{"compound": "ReRb2O2F4", "space_group": "C2/m", "method": "DFT (r2SCAN)", "net magnetic moment μ [μB per atom]": 0.0}
{"compound": "Ga8Cu2Ni3", "space_group": "Cmmm", "method": "DFT (r2SCAN)", "wavelength of the reflectance dip [nm]": 540, "minimum reflectance of the dip [%]": 54}
{"compound": "K4V2O7", "space_group": "C2/m", "method": "DFT (r2SCAN)", "zz component of the V electric-field-gradient tensor in its principal axis system [×10²¹ V/m²]": 4.03, "vanadium electric field gradient (EFG) asymmetry parameter": 0.31, "magnitude of CQ(V) [MHz]": 5.06, "highest-frequency V NQR line [MHz]": 1.07}
{"compound": "FeCo5Pt12", "space_group": "Cmmm", "method": "DFT (r2SCAN)", "⟨V_Bader⟩(Fe) [Å³]": 9.3, "⟨V_Bader⟩(Co) [Å³]": 9.8, "⟨V_Bader⟩(Pt) [Å³]": 16.3}
{"compound": "B2 BaSe", "method": "r²SCAN+SOC", "r2SCAN+SOC band gap [eV]": 1.63, "observed": "BaSe (phase not stated): band gap 3.42 eV (2 K, indirect, X-Γ)"}
{"compound": "SnCoTb", "space_group": "Pnma", "method": "DFT (r2SCAN)", "⟨V_Bader⟩(Tb) [Å³]": 18.3, "⟨V_Bader⟩(Co) [Å³]": 17.7, "⟨V_Bader⟩(Sn) [Å³]": 27.4}
{"compound": "In2CoLa", "space_group": "Cmcm", "method": "DFT (r2SCAN)", "B0 [GPa]": 71}
{"compound": "SnAlAu4Li2", "space_group": "R-3m", "method": "DFT (r2SCAN)", "imaginary dielectric function ε2 (interband only) at 0.5 eV": 56, "imaginary dielectric function ε2 (interband only) at 0.75 eV": 50, "imaginary dielectric function ε2 (interband only) at 1 eV": 45, "imaginary dielectric function ε2 (interband only) at 1.25 eV": 29, "imaginary dielectric function ε2 (interband only) at 1.5 eV": 21, "imaginary dielectric function ε2 (interband only) at 2 eV": 23}
{"compound": "ScHfGaGe3", "space_group": "Amm2", "method": "DFT (r2SCAN)", "4p orbital population per Ga atom (occupied states)": 2.1, "band center ε_4p − EF of occupied Ga states [eV]": -3.63, "4s orbital population per Ge atom (occupied states)": 1.4, "band center ε_4s − EF of occupied Ge states [eV]": -8.53, "4p orbital population per Ge atom (occupied states)": 2.8, "band center ε_4p − EF of occupied Ge states [eV]": -3.24}
{"compound": "TiPt", "space_group": "Pnma", "method": "DFT (r2SCAN)", "volume-normalised absorption cross-section of a small spherical particle in water over 400–700 nm [μm²/μm³]": 11, "volume-normalised absorption cross-section of a small spherical particle in water over 700–1350 nm [μm²/μm³]": 3.7}
{"compound": "Mg5Ag4", "space_group": "I4/mmm", "method": "DFT (r2SCAN)", "E_f [eV per atom]": -0.1}
{"compound": "Ru4MgSr10O20", "space_group": "I4/m", "method": "DFT (r2SCAN)", "mh (∥ ab) [m₀]": 5.9, "effective hole mass along the crystallographic c axis [m₀]": 43}